First-principles data

- Cr4CaS8 in R-3m: r2SCAN mean Bader basin volume V_Bader of Ca 13.9 Å3, mean Bader basin volume V_Bader of Cr 9.3 Å3, mean Bader basin volume V_Bader of S 27.0 Å3